Relaxed structures from a DFT study of interstitial C near the interface of SiO2 on the polar faces of 4H-SiC (model 3)

They can include metastable forms and reference structures, such as a clean host or a free molecule. Learned potentials proposed many of the starting structures, and made any amorphous part.

A periodic cell (C92H8O62Si119, charge +1, net moment 1 μB), relaxed in r2SCAN:
281
Lattice="11.0972 0 0 -0.4268 11.089 0 -0.2774 0.1456 26.3739" pbc="T T T"
C 4.128 4.499 0.605
C 3.276 7.485 0.566
C 0.041 0.053 0.733
C 8.035 0.791 0.657
C 5.031 1.526 0.685
C 1.962 2.185 0.739
C 10.131 3.012 0.715
C 7.135 3.765 0.664
C 1.156 5.221 0.731
C 6.315 6.709 0.747
C 5.511 9.647 0.659
C 9.299 5.964 0.782
C 0.333 8.172 0.777
C 8.512 8.988 0.809
C 2.418 10.41 0.826
Si 3.718 2.752 1.223
Si 9.774 1.263 1.258
Si 6.739 2.028 1.294
Si 0.727 3.498 1.319
Si 8.849 4.24 1.307
Si 5.853 4.983 1.296
Si 2.866 5.741 1.251
Si 8.031 7.205 1.325
Si 5.014 7.942 1.28
Si 4.191 10.885 1.264
Si -0.104 6.455 1.353
Si 2.03 8.656 1.354
Si 10.232 9.447 1.391
Si 7.175 10.187 1.355
Si 1.627 0.544 1.604
C 9.729 1.273 3.188
C 6.728 2.019 3.187
C 3.723 2.758 3.155
C 0.746 3.495 3.216
C 8.854 4.233 3.205
C 5.861 4.978 3.187
C 2.884 5.728 3.166
C -0.098 6.456 3.24
C 8.017 7.214 3.216
C 5.01 7.938 3.182
C 2.039 8.662 3.245
C 7.165 10.162 3.229
C 4.17 10.885 3.185
C 10.177 9.423 3.272
C 1.614 0.54 3.396
Si 6.301 0.295 3.833
Si 8.439 2.505 3.823
Si 5.438 3.252 3.806
Si 2.458 3.997 3.811
Si 10.564 4.732 3.845
Si 7.578 5.473 3.824
Si 4.584 6.212 3.815
Si 6.724 8.43 3.832
Si 3.743 9.165 3.842
Si 3.344 1.044 3.869
Si 0.31 1.789 3.89
Si 1.609 6.94 3.854
Si 9.725 7.693 3.864
Si 0.767 9.882 3.927
Si 8.879 10.65 3.858
C 6.301 0.289 5.733
C 8.436 2.506 5.729
C 5.443 3.249 5.713
C 2.46 3.991 5.72
C 10.57 4.732 5.745
C 7.578 5.47 5.726
C 4.586 6.21 5.717
C 6.723 8.424 5.732
C 3.739 9.166 5.743
C 3.327 1.037 5.76
C 0.317 1.781 5.775
C 1.608 6.943 5.752
C 9.717 7.689 5.761
C 0.758 9.895 5.804
C 8.867 10.643 5.756
Si 6.725 2.015 6.341
Si 8.863 4.237 6.349
Si 5.866 4.978 6.335
Si 1.607 0.547 6.388
Si 9.711 1.278 6.374
Si 3.74 2.765 6.353
Si 0.755 3.506 6.372
Si 2.885 5.712 6.356
Si -0.099 6.456 6.374
Si 8.006 7.194 6.357
Si 5.016 7.93 6.351
Si 2.038 8.662 6.388
Si 10.141 9.41 6.398
Si 7.157 10.144 6.36
Si 4.171 10.887 6.366
C 6.723 2.008 8.233
C 3.731 2.76 8.241
C 8.868 4.238 8.241
C 5.862 4.977 8.23
C 5.013 7.925 8.245
C 1.598 0.545 8.288
C 9.714 1.271 8.258
C 0.756 3.501 8.27
C 2.878 5.71 8.252
C -0.098 6.462 8.271
C 8.01 7.194 8.251
C 2.029 8.665 8.281
C 10.139 9.412 8.297
C 7.157 10.135 8.26
C 4.163 10.883 8.254
Si 7.151 3.744 8.832
Si 10.983 0.049 8.925
Si 8.013 0.776 8.87
Si 5.005 1.529 8.857
Si 2.037 2.272 8.906
Si 10.141 2.991 8.874
Si 4.153 4.477 8.868
Si 1.173 5.226 8.899
Si 9.292 5.97 8.88
Si 6.304 6.703 8.861
Si 3.308 7.428 8.883
Si 0.319 8.182 8.923
Si 8.439 8.905 8.915
Si 5.445 9.648 8.869
Si 2.453 10.395 8.889
C 4.996 1.528 10.748
C 7.151 3.745 10.702
C 8.012 0.765 10.762
C 2.038 2.272 10.825
C 10.137 2.979 10.765
C 4.143 4.475 10.765
C 1.165 5.224 10.807
C 9.302 5.974 10.78
C 6.307 6.706 10.755
C 3.299 7.423 10.784
C 0.318 8.191 10.849
C 8.446 8.893 10.841
C 5.442 9.641 10.764
C 2.449 10.396 10.784
C 10.548 11.141 10.853
Si 6.721 2.015 11.292
Si 8.864 4.233 11.312
Si 5.864 4.973 11.308
Si 4.165 10.886 11.35
Si 1.599 0.541 11.427
Si 3.755 2.767 11.447
Si 0.726 3.493 11.411
Si 2.873 5.699 11.42
Si 5.008 7.911 11.367
Si 2.039 8.674 11.409
Si 7.154 10.131 11.388
Si 9.68 1.288 11.47
Si -0.097 6.46 11.461
Si 8.009 7.153 11.451
Si 10.138 9.422 11.51
C 6.713 1.991 13.111
C 8.882 4.245 13.133
C 5.843 4.983 13.132
C 4.181 10.885 13.243
C 1.607 0.547 13.319
C 0.7 3.493 13.299
C 2.875 5.691 13.343
C 4.997 7.883 13.28
C 2.064 8.683 13.317
C 7.138 10.11 13.271
C 3.778 2.779 13.449
C -0.073 6.466 13.405
C 7.995 7.115 13.414
C 9.648 1.304 13.475
C 10.144 9.44 13.498
Si 6.318 0.327 13.765
Si 3.79 9.165 13.81
Si 3.341 1.024 13.889
Si 0.314 1.774 13.942
Si 8.276 2.656 13.898
Si 5.636 3.296 13.904
Si 2.393 3.981 13.946
Si 10.489 4.73 13.889
Si 7.519 5.255 13.899
Si 4.612 6.121 13.868
Si 6.701 8.372 13.855
Si 1.667 6.972 13.982
Si 9.704 7.665 14.042
Si 0.819 9.922 13.995
Si 8.769 10.647 14.046
C 7.139 3.728 15.13
O 6.383 0.495 15.396
O 3.409 0.757 15.521
O 10.099 4.729 15.509
O 4.786 5.911 15.494
H 9.695 7.639 15.526
O 6.469 8.336 15.478
O 0.517 1.806 15.585
O 2.057 3.983 15.571
O 1.968 7.209 15.595
O 1.25 9.928 15.632
O 3.943 9.358 15.687
O 8.391 10.617 15.681
H 7.137 3.726 16.216
Si 2.653 10.451 16.252
Si 1.256 2.905 16.517
Si 7.044 11.084 16.484
Si 5.397 8.796 16.572
Si 10.47 4.917 17.071
Si 4.59 6.002 17.093
Si 1.847 6.759 17.149
O 0.434 6.082 17.247
O 6.163 9.978 17.345
O 7.845 1.179 17.485
O 0.137 3.547 17.5
O 3.058 5.757 17.506
O 4.941 7.567 17.482
C 2.597 2.191 17.613
O 3.739 2.482 17.573
O 2.824 10.559 17.814
O 5.46 4.936 17.901
O 9.326 5.451 18.082
O 1.869 7.875 18.322
Si 7.554 1.672 18.983
O 7.012 3.19 18.973
Si 5.746 4.143 19.291
O 10.591 7.634 19.39
Si 2.649 10.548 19.445
Si 9.686 6.274 19.473
O 6.476 0.715 19.739
Si 0.986 8.222 19.664
O 8.963 1.6 19.777
O 1.215 9.84 19.772
O 4.532 3.269 19.892
O 3.872 9.599 19.928
O 3.154 0.939 20.093
O 8.269 6.747 20.052
O 6.119 5.25 20.394
O 10.488 5.186 20.381
O 5.949 7.905 20.437
Si 6.854 6.618 20.808
Si 3.88 2.173 20.893
Si 4.834 8.914 21.041
O 1.475 7.623 21.093
Si 6.286 0.59 21.364
Si 9.059 1.688 21.386
O 5.027 1.492 21.809
O 9.412 3.194 21.8
Si 10.359 4.494 21.84
O 5.618 10.133 21.777
O 2.87 2.963 21.862
O 10.143 0.662 21.988
O 7.623 1.229 22.006
O 3.908 8.042 22.024
O 2.792 5.641 22.081
Si 2.53 7.233 22.267
O 7.138 6.518 22.398
O 0.673 4.129 22.503
Si 2.275 4.224 22.677
O 9.624 5.567 22.771
O 8.756 9.639 23.246
Si 9.518 11.061 23.433
Si 8.262 6.039 23.451
O 2.056 7.587 23.812
O -0.109 11.022 24.097
O 2.683 4.204 24.255
O 8.714 7.295 24.344
Si 8.081 8.753 24.423
O 9.049 0.837 24.454
O 7.727 4.948 24.483
O 6.474 8.62 24.519
O 7.176 2.444 24.65
O 5.264 4.098 24.605
O 5.976 11.11 24.648
O 4.102 6.4 24.748
O 3.98 9.11 24.66
Si 3.188 7.729 25.026
Si 3.923 4.822 25.119
Si 7.609 0.998 25.177
Si 6.754 3.88 25.185
Si 5.401 9.679 25.177
Si 0.831 0.391 25.55
O 1.371 1.964 25.692
O 8.549 9.467 25.788
O 1.753 10.543 25.774
H 4.759 1.656 25.96
H 9.885 3.18 25.99
H 0.824 5.361 26.006
H 6.057 6.849 26.025
H 9.06 6.123 26.068
H 0.051 8.327 26.053

A periodic cell (C92H8O62Si119, charge +2), relaxed in HSE06:
281
Lattice="11.0972 0 0 -0.4268 11.089 0 -0.2774 0.1456 26.3739" pbc="T T T"
C 4.118 4.496 0.622
C 3.272 7.483 0.583
C 8.031 0.789 0.678
C 5.026 1.525 0.709
C 10.127 3.011 0.738
C 7.129 3.765 0.681
C 5.506 9.646 0.682
C 0.037 0.053 0.753
C 1.956 2.182 0.755
C 1.151 5.219 0.754
C 9.293 5.964 0.801
C 6.31 6.709 0.768
C 0.329 8.169 0.799
C 8.511 8.985 0.824
C 2.409 10.41 0.834
Si 3.711 2.748 1.244
Si 9.77 1.262 1.28
Si 6.734 2.026 1.313
Si 0.724 3.495 1.343
Si 8.844 4.239 1.326
Si 5.846 4.982 1.312
Si 2.861 5.74 1.27
Si 8.027 7.204 1.349
Si 5.009 7.94 1.301
Si 4.184 10.883 1.284
Si -0.109 6.452 1.373
Si 2.026 8.656 1.371
Si 10.229 9.445 1.412
Si 7.173 10.183 1.372
Si 1.624 0.542 1.625
C 9.726 1.27 3.206
C 6.725 2.017 3.205
C 3.72 2.755 3.172
C 0.744 3.492 3.236
C 8.851 4.23 3.222
C 5.857 4.975 3.202
C 2.881 5.726 3.182
C 8.014 7.211 3.236
C 5.006 7.936 3.2
C 7.163 10.158 3.245
C 4.166 10.882 3.201
C -0.102 6.453 3.258
C 2.038 8.66 3.261
C 10.174 9.42 3.29
C 1.612 0.537 3.417
Si 6.298 0.292 3.844
Si 8.437 2.503 3.836
Si 5.435 3.249 3.818
Si 2.455 3.995 3.824
Si 7.574 5.469 3.836
Si 4.581 6.209 3.827
Si 6.721 8.427 3.844
Si 3.342 1.041 3.882
Si 0.308 1.786 3.903
Si 10.561 4.728 3.858
Si 1.607 6.937 3.866
Si 9.723 7.69 3.877
Si 3.74 9.162 3.855
Si 0.765 9.879 3.94
Si 8.877 10.647 3.87
C 6.3 0.285 5.743
C 8.436 2.502 5.74
C 5.442 3.245 5.724
C 2.459 3.988 5.732
C 7.577 5.466 5.738
C 4.585 6.206 5.729
C 6.721 8.419 5.744
C 3.327 1.034 5.772
C 0.317 1.777 5.787
C 10.569 4.728 5.757
C 1.607 6.939 5.763
C 9.717 7.685 5.773
C 3.738 9.162 5.755
C 0.758 9.89 5.817
C 8.867 10.639 5.768
Si 6.724 2.011 6.344
Si 5.866 4.974 6.34
Si 1.607 0.542 6.39
Si 9.711 1.274 6.378
Si 3.739 2.762 6.356
Si 0.754 3.502 6.376
Si 8.862 4.233 6.353
Si 2.884 5.708 6.36
Si -0.1 6.452 6.378
Si 8.006 7.19 6.361
Si 5.015 7.926 6.356
Si 2.037 8.658 6.393
Si 10.14 9.405 6.402
Si 7.156 10.14 6.364
Si 4.171 10.883 6.369
C 6.725 2.004 8.238
C 3.732 2.756 8.246
C 8.87 4.234 8.248
C 5.864 4.973 8.236
C 1.599 0.54 8.294
C 9.716 1.266 8.263
C 0.758 3.496 8.276
C 2.879 5.705 8.258
C -0.097 6.457 8.278
C 8.011 7.189 8.256
C 5.013 7.921 8.251
C 2.03 8.659 8.289
C 10.14 9.406 8.303
C 7.158 10.13 8.265
C 4.164 10.877 8.259
Si 7.155 3.739 8.829
Si 8.014 0.77 8.864
Si 5.007 1.523 8.851
Si 2.038 2.266 8.901
Si 10.143 2.986 8.871
Si 4.154 4.472 8.864
Si 1.174 5.221 8.897
Si 9.294 5.965 8.878
Si 6.306 6.699 8.857
Si 3.309 7.423 8.88
Si 0.32 8.176 8.921
Si 8.44 8.899 8.912
Si 5.446 9.643 8.866
Si 2.455 10.389 8.884
Si 10.557 11.132 8.921
C 5 1.521 10.745
C 7.157 3.741 10.702
C 8.015 0.758 10.757
C 2.043 2.264 10.823
C 10.143 2.973 10.766
C 4.146 4.47 10.763
C 1.169 5.218 10.811
C 9.305 5.969 10.78
C 6.31 6.703 10.754
C 3.302 7.416 10.785
C 8.447 8.886 10.84
C 5.444 9.636 10.765
C 2.452 10.387 10.784
C 0.319 8.183 10.851
C 10.549 11.134 10.85
Si 6.727 2.009 11.275
Si 8.871 4.23 11.306
Si 5.868 4.97 11.293
Si 4.168 10.88 11.339
Si 1.602 0.531 11.407
Si 3.763 2.759 11.428
Si 0.732 3.486 11.396
Si 2.877 5.694 11.41
Si 8.01 7.148 11.443
Si 5.011 7.906 11.356
Si 2.042 8.665 11.398
Si 7.157 10.126 11.376
Si 9.681 1.28 11.454
Si -0.096 6.453 11.454
Si 10.138 9.414 11.5
C 6.721 1.984 13.095
C 8.897 4.242 13.135
C 5.849 4.98 13.118
C 4.184 10.88 13.243
C 1.611 0.535 13.305
C 0.714 3.479 13.301
C 2.88 5.685 13.348
C 5 7.879 13.275
C 2.066 8.672 13.312
C 7.141 10.106 13.261
C 3.795 2.769 13.435
C -0.07 6.456 13.405
C 7.994 7.107 13.409
C 9.646 1.299 13.461
C 10.144 9.432 13.488
Si 6.327 0.323 13.755
Si 6.704 8.371 13.84
Si 3.79 9.159 13.789
Si 3.343 1.016 13.863
Si 0.31 1.748 13.894
Si 8.279 2.651 13.88
Si 5.653 3.293 13.876
Si 2.419 3.965 13.898
Si 10.505 4.72 13.881
Si 7.524 5.253 13.881
Si 4.624 6.12 13.856
Si 1.664 6.965 13.977
Si 9.702 7.658 14.03
Si 0.818 9.908 13.973
Si 8.77 10.64 14.031
C 7.146 3.724 15.108
O 6.392 0.503 15.385
O 3.381 0.774 15.516
O 10.212 4.645 15.534
O 4.802 5.92 15.485
H 9.694 7.625 15.515
O 6.47 8.356 15.462
O 0.504 1.757 15.573
O 2.113 3.911 15.569
O 1.933 7.197 15.599
O 1.249 9.924 15.609
O 3.939 9.373 15.708
O 8.401 10.631 15.668
H 7.144 3.722 16.193
Si 2.643 10.442 16.23
Si 1.16 2.925 16.408
Si 7.06 11.1 16.47
Si 5.415 8.817 16.562
Si 10.505 4.899 17.103
Si 4.621 6.029 17.08
Si 1.86 6.775 17.16
C 2.834 2.382 17.292
O 0.487 6.029 17.308
O 6.179 9.997 17.332
O 7.856 1.201 17.467
O 3.913 2.398 17.549
O 0.211 3.511 17.542
O 3.087 5.784 17.492
O 4.973 7.583 17.473
O 2.725 10.669 17.792
O 5.461 4.926 17.876
O 9.347 5.426 18.083
O 1.863 7.895 18.324
Si 7.571 1.684 18.971
O 7.022 3.203 18.967
Si 5.763 4.162 19.282
O 10.582 7.638 19.374
Si 2.61 10.579 19.433
Si 9.671 6.284 19.474
O 6.474 0.736 19.701
Si 0.969 8.233 19.671
O 8.972 1.596 19.768
O 4.521 3.273 19.82
O 1.193 9.855 19.768
O 3.858 9.665 19.899
O 3.087 1.019 19.993
O 8.236 6.764 19.995
O 10.456 5.207 20.395
O 6.104 5.271 20.38
O 5.915 7.915 20.422
Si 6.841 6.643 20.793
Si 3.853 2.205 20.853
Si 4.813 8.945 21.014
O 1.448 7.645 21.099
Si 6.274 0.608 21.323
Si 9.053 1.683 21.384
O 4.983 1.48 21.739
O 5.617 10.154 21.733
O 2.871 3.018 21.817
O 9.436 3.18 21.781
Si 10.35 4.496 21.85
O 10.107 0.639 21.995
O 7.591 1.271 21.97
O 3.868 8.099 21.99
O 2.784 5.679 22.078
Si 2.513 7.267 22.274
O 7.151 6.533 22.369
O 0.677 4.154 22.486
Si 2.274 4.259 22.67
O 9.599 5.539 22.792
O 8.779 9.624 23.276
Si 8.238 6.037 23.455
Si 9.511 11.057 23.456
O 2.062 7.607 23.82
O -0.115 11.061 24.113
O 2.683 4.211 24.239
O 8.698 7.284 24.347
Si 8.086 8.748 24.448
O 9.02 0.823 24.458
O 7.673 4.958 24.475
O 6.481 8.637 24.537
O 5.242 4.074 24.63
O 7.176 2.446 24.67
O 3.988 9.099 24.679
O 5.956 11.117 24.677
O 4.087 6.391 24.763
Si 3.19 7.727 25.046
Si 3.911 4.816 25.135
Si 7.594 0.999 25.2
Si 6.735 3.876 25.203
Si 5.4 9.68 25.203
Si 0.828 0.401 25.574
O 1.371 1.969 25.729
O 8.554 9.441 25.819
O 1.744 10.553 25.801
H 4.754 1.654 25.984
H 9.884 3.178 26.014
H 0.818 5.356 26.03
H 6.052 6.852 26.048
H 9.05 6.127 26.087
H 0.047 8.325 26.076

A periodic cell (C92H8O62Si119, charge +1, net moment 1 μB), relaxed in HSE06:
281
Lattice="11.0972 0 0 -0.4268 11.089 0 -0.2774 0.1456 26.3739" pbc="T T T"
C 4.12 4.495 0.613
C 3.27 7.487 0.599
C 8.031 0.789 0.685
C 5.027 1.527 0.711
C 10.127 3.014 0.743
C 7.135 3.766 0.69
C 5.506 9.645 0.692
C 0.035 0.056 0.76
C 1.954 2.184 0.757
C 1.151 5.222 0.756
C 9.293 5.97 0.806
C 6.309 6.711 0.773
C 0.33 8.174 0.803
C 8.509 8.982 0.825
C 2.409 10.413 0.842
Si 3.711 2.751 1.244
Si 9.769 1.266 1.287
Si 6.735 2.028 1.319
Si 0.724 3.498 1.348
Si 8.847 4.244 1.334
Si 5.846 4.982 1.313
Si 2.863 5.74 1.273
Si 5.008 7.942 1.312
Si 4.184 10.886 1.291
Si -0.108 6.457 1.379
Si 8.026 7.206 1.358
Si 2.025 8.661 1.383
Si 10.226 9.448 1.417
Si 7.173 10.183 1.379
Si 1.623 0.546 1.631
C 9.726 1.276 3.21
C 6.724 2.022 3.208
C 3.719 2.762 3.172
C 0.744 3.499 3.24
C 8.851 4.237 3.227
C 5.855 4.98 3.202
C 2.882 5.731 3.184
C 8.012 7.217 3.241
C 5.005 7.942 3.207
C 7.162 10.163 3.249
C 4.165 10.888 3.205
C -0.101 6.46 3.261
C 2.036 8.667 3.269
C 10.173 9.427 3.293
C 1.611 0.544 3.421
Si 8.435 2.509 3.841
Si 5.433 3.256 3.823
Si 2.455 4.001 3.831
Si 7.572 5.475 3.841
Si 4.58 6.215 3.835
Si 6.297 0.298 3.851
Si 3.341 1.049 3.889
Si 0.307 1.794 3.911
Si 10.562 4.736 3.865
Si 1.608 6.944 3.873
Si 9.722 7.697 3.883
Si 6.719 8.433 3.853
Si 3.739 9.17 3.864
Si 0.764 9.886 3.949
Si 8.875 10.653 3.878
C 6.297 0.294 5.745
C 8.433 2.511 5.741
C 5.438 3.255 5.724
C 2.459 4 5.736
C 7.574 5.475 5.738
C 4.583 6.217 5.732
C 6.718 8.428 5.747
C 3.326 1.045 5.776
C 0.316 1.787 5.791
C 10.569 4.739 5.759
C 1.608 6.951 5.766
C 9.716 7.695 5.774
C 3.736 9.174 5.76
C 0.757 9.901 5.823
C 8.864 10.648 5.77
Si 6.719 2.022 6.349
Si 5.862 4.984 6.347
Si 1.607 0.553 6.402
Si 9.708 1.284 6.383
Si 3.738 2.773 6.367
Si 0.754 3.514 6.383
Si 8.86 4.243 6.356
Si 2.884 5.72 6.372
Si -0.099 6.464 6.385
Si 8.004 7.2 6.365
Si 5.011 7.937 6.369
Si 2.038 8.669 6.406
Si 10.139 9.415 6.41
Si 7.152 10.149 6.37
Si 4.168 10.894 6.381
C 6.716 2.017 8.236
C 8.868 4.247 8.241
C 5.858 4.985 8.236
C 1.6 0.554 8.301
C 9.711 1.28 8.262
C 3.729 2.771 8.253
C 0.758 3.512 8.276
C 2.879 5.722 8.265
C -0.094 6.474 8.277
C 8.009 7.202 8.251
C 5.007 7.935 8.26
C 2.032 8.675 8.297
C 10.139 9.42 8.303
C 7.151 10.141 8.262
C 4.159 10.892 8.266
Si 7.151 3.752 8.829
Si 10.983 0.058 8.924
Si 8.005 0.782 8.861
Si 4.999 1.536 8.868
Si 2.036 2.282 8.914
Si 10.142 3.002 8.871
Si 4.149 4.487 8.88
Si 1.176 5.238 8.905
Si 9.294 5.979 8.873
Si 6.303 6.712 8.861
Si 3.304 7.437 8.909
Si 0.324 8.195 8.933
Si 8.436 8.915 8.914
Si 5.438 9.659 8.883
Si 2.454 10.403 8.909
C 7.999 0.771 10.739
C 7.154 3.755 10.695
C 6.31 6.716 10.742
C 10.974 0.066 10.84
C 4.987 1.535 10.758
C 2.038 2.288 10.832
C 10.143 2.992 10.756
C 4.139 4.487 10.776
C 1.169 5.241 10.809
C 9.311 5.985 10.761
C 3.296 7.432 10.817
C 8.443 8.905 10.83
C 5.432 9.655 10.775
C 2.449 10.407 10.807
C 0.329 8.211 10.854
Si 6.716 2.023 11.275
Si 8.871 4.248 11.295
Si 5.867 4.987 11.293
Si 1.598 0.555 11.422
Si 9.662 1.295 11.425
Si 0.731 3.517 11.403
Si -0.093 6.481 11.445
Si 8.014 7.159 11.426
Si 5.016 7.92 11.378
Si 7.146 10.14 11.381
Si 4.16 10.898 11.392
Si 3.756 2.78 11.457
Si 2.868 5.705 11.45
Si 2.046 8.692 11.46
Si 10.136 9.435 11.492
C 6.709 2.002 13.088
C 8.897 4.26 13.117
C 5.848 4.993 13.111
C 1.595 0.578 13.318
C 0.703 3.523 13.305
C 5.019 7.888 13.257
C 7.129 10.116 13.259
C 4.171 10.9 13.297
C 9.61 1.31 13.375
C 2.863 5.689 13.407
C -0.066 6.497 13.369
C 8.017 7.111 13.357
C 2.082 8.716 13.389
C 3.787 2.789 13.455
C 10.14 9.459 13.456
Si 6.319 0.343 13.774
Si 0.245 1.789 13.827
Si 4.628 6.145 13.85
Si 6.73 8.356 13.833
Si 3.333 1.041 13.915
Si 8.272 2.667 13.851
Si 5.649 3.311 13.88
Si 10.495 4.781 13.86
Si 7.527 5.272 13.864
Si 3.847 9.164 13.943
Si 2.399 3.948 13.993
Si 1.651 7 14.008
Si 9.704 7.685 13.997
Si 0.795 9.954 13.993
Si 8.766 10.661 13.991
C 7.158 3.743 15.093
O 6.447 0.564 15.391
O 0.193 1.843 15.479
O 10.173 4.869 15.497
O 4.825 5.934 15.463
H 9.696 7.667 15.481
O 6.674 8.253 15.457
O 3.281 0.924 15.582
O 1.812 7.212 15.643
O 4.194 9.173 15.59
O 8.454 10.666 15.628
O 2.073 3.728 15.673
O 1.042 10.091 15.673
H 7.158 3.739 16.177
Si 0.96 2.856 16.448
Si 7.106 11.091 16.45
Si 5.524 8.747 16.479
Si 2.013 11.04 16.531
Si 10.446 5.016 17.077
Si 4.687 6.041 17.059
Si 1.873 6.791 17.202
O 6.279 9.945 17.266
O 0.551 5.969 17.449
C 1.302 1.242 17.541
O 7.933 1.168 17.47
O -0.05 3.55 17.477
O 3.151 5.862 17.482
O 5.167 7.536 17.484
O 5.496 4.864 17.783
O 2.794 10.559 17.827
O 9.292 5.604 18.033
O 1.855 7.889 18.389
O 0.636 1.025 18.47
Si 7.624 1.662 18.957
O 7.063 3.176 18.951
Si 5.766 4.109 19.184
O 10.556 7.692 19.439
Si 9.647 6.333 19.475
Si 2.668 10.528 19.465
O 4.514 3.184 19.633
O 6.545 0.698 19.697
Si 0.968 8.226 19.724
O 9.015 1.605 19.778
O 1.245 9.835 19.85
O 3.919 9.628 19.923
O 3.127 0.962 20.026
O 8.221 6.752 20.068
O 6.059 5.222 20.306
O 10.435 5.204 20.341
O 5.909 7.864 20.539
Si 3.894 2.201 20.772
Si 6.81 6.555 20.815
Si 4.837 8.942 21.073
O 1.425 7.615 21.154
Si 6.315 0.618 21.312
Si 9.087 1.693 21.387
O 5.046 1.538 21.687
O 2.946 3.064 21.736
O 9.49 3.184 21.796
Si 10.391 4.513 21.807
O 5.641 10.174 21.763
O 10.127 0.638 22.012
O 7.626 1.283 21.976
O 2.859 5.713 22.098
O 3.842 8.166 22.062
Si 2.515 7.284 22.311
O 0.74 4.189 22.413
O 7.114 6.344 22.388
Si 2.337 4.273 22.622
O 9.655 5.557 22.769
O 8.76 9.626 23.283
Si 8.272 5.976 23.445
Si 9.502 11.055 23.465
O 2.038 7.604 23.857
O -0.126 11.044 24.13
O 2.737 4.186 24.199
O 8.667 7.266 24.31
Si 8.068 8.731 24.441
O 9.017 0.827 24.47
O 7.808 4.88 24.506
O 6.462 8.621 24.538
O 5.302 4.16 24.619
O 7.124 2.421 24.683
O 3.97 9.11 24.704
O 5.96 11.098 24.685
O 4.076 6.409 24.775
Si 3.93 4.827 25.121
Si 3.174 7.735 25.068
Si 7.588 0.989 25.209
Si 6.771 3.876 25.212
Si 5.393 9.671 25.214
Si 0.822 0.401 25.582
O 1.364 1.971 25.731
O 8.547 9.414 25.815
O 1.742 10.558 25.809
H 4.758 1.654 25.987
H 9.883 3.184 26.02
H 0.817 5.359 26.032
H 9.048 6.132 26.091
H 6.05 6.86 26.052
H 0.051 8.331 26.081
